According to PBEsol on HSE06 geometries, a defect pair of a Na-for-Mg substitution and a N-for-O substitution (NaMg–NO) in cubic MgO (magnesium oxide) (space group Fm$\bar{3}$m) (charge +3, spin 1/2, about C1 symmetry, nucleus: Na with 5 O at 2.13 to 2.27 Å and 1 N at 2.31 Å, part of the defect, 2.31 Å from the atom with the most spin) (remark: the isotropic part lacks core polarization) has an a$_{iso}$(²³Na) of -3.55 MHz and a ²³Na axial hyperfine parameter b (with A∥ = a + 2b) of 0.62 MHz.